crystal & space group & method & remark & top zone-centre optical mode [cm⁻¹] \\
\hline
TaTiAl6 & P-6m2 & PET-MAD-S 1.6 (machine-learned potential) & without LO-TO splitting & 385 \\